When sodium biselenate (#82) is calculated with GGA-PBEsol, the directionally averaged hole effective mass (harmonic mean) is 2.701 m_0.